First-principles data

Formula, Space group, Case, Functional, Result
wurtzite GaN, P63mc, "Li on Ga's site next to interstitial F, charge -2, spin 1/2, about Cs symmetry", HSE06 hybrid DFT, integrated spin density summed over all F sites 0.08 electrons; integrated spin density summed over all Ga sites -0.01 electrons; integrated spin density summed over all Li sites 0.00 electrons; integrated spin density summed over all N sites 0.93 electrons
baddeleyite-type HfO2, -, "F–Nb defect pair (F_i–Nb_Hf), charge +1, spin 1/2, about C1 symmetry", DD-PBE0 on HSE06 geometries, integrated spin density summed over all F sites 0.09 electrons; integrated spin density summed over all Hf sites -0.02 electrons; integrated spin density summed over all Nb sites 0.00 electrons; integrated spin density summed over all O sites 0.93 electrons